When the gas-phase dissociative electron attachment e⁻ + Ir(iPr-amd) → Ir + iPr-amd⁻ (iPr-amd: N,N'-diisopropylacetamidinato) is calculated with r2SCAN-D4//ωB97X-D3(BJ) (remark: not checked against measurements; includes a large, rough spin-orbit shift), the minimum energy thermochemically required for the reaction at 0 K is 1.41 eV.